Calculated properties

Within DD-RSH-CAM, O incorporated on the N sublattice in w-InN (remark: a further charge may be stable; this method missed its lab check) is found to have a highest stable charge of 1 e and a lowest stable charge of 0.00 e.
Within harmonic transition-state theory on RPBE//rev-vdW-DF2, the reaction SiF2I* → SiF2* + I* on Si-terminated tetragonal MoSi2(112) (remark: further bonds break past the saddle) is found to have a log10 of the forward rate constant in s⁻¹ (200 °C) of 3.7, a log10 of the forward rate constant in s⁻¹ (300 °C) of 5.2, a log10 of the forward rate constant in s⁻¹ (400 °C) of 6.3 and a log10 of the backward rate constant in s⁻¹ (300 °C, per site at unit coverages) of 3.8.
Within r2SCAN-D4/SMD//B3LYP-D4, Si–O bond cleavage in SiF3-OSiH3 (a cluster model of SiO2) by F⁻ in aqueous solution (with 3 extra explicit water molecules and 1 M etchant, via an associative route other than the lowest route identified) (remark: this method missed its lab check; rough, as a constrained structure stands in for a saddle) is found to have a Gibbs energy barrier at 25 °C (largest rise from the reactants or any minimum reached first) of 43.3 kJ/mol.
Within HSE06-D3(BJ)//r2SCAN+rVV10, the etch step COF2(g) → COF (on 1 O) + F (on 1 Ti) (COF2 breaking its C-F bond) on bare r-TiO2(110) (r = rutile) (simulation cell with a 1.15 nm² cross-section parallel to the surface) (remark: not checked against measurements; sensitive to the slab's thickness) is found to have an activation barrier (from the adsorbed state) of 0.91 eV, a transition-state energy (relative to the separated reactants) of 0.25 eV, a reverse barrier of 2.04 eV and an overall barrier (largest rise from any state to a later one) of 0.91 eV.
Within optB88-vdW//rev-vdW-DF2, SiHI3(ads) → SiHI2(ads) + I(ads) on Si-terminated NiSi2(111) (remark: the same calculation in rev-vdW-DF2 missed its lab check; the saddle is mainly another motion than the bond's breaking) is found to have an activation barrier from the adsorbed reactant of 0.29 eV and an energy of the transition state relative to the gas-phase reactant of -0.54 eV.
CCN(ads) → C2(ads) + N(ads) on Al-terminated Al3Ta(110) was studied in optB88-vdW//rev-vdW-DF2 (remark: the same calculation in rev-vdW-DF2 missed its lab check), where its activation barrier from the adsorbed reactant equals 1.41 eV.
Within PBEsol on r2SCAN geometries, Ir interstitial in a-HfSiO4 (in charge state -1, EF = (E_VBM + E_CBM)/2, averaged over the most favourable site per cell) (remark: not checked against measurements; a learned potential made the glass) is found to have a solution energy (against bulk Ir) of 4.06 eV and a solution energy (against a free Ir atom) of -4.31 eV.
Within DD-PBE0, interstitial H in amorphous In-Ga oxide (In:Ga = 2:1) (180-atom sample no. 8, Fermi level at the conduction band minimum, against ½H2) (remark: a learned potential made the glass; not checked against measurements) is found to have a formation energy at the most stable site (charge +1) of -1.00 eV and a formation energy at the most stable site (charge -1, counting only the hydride at -1) of 0.85 eV.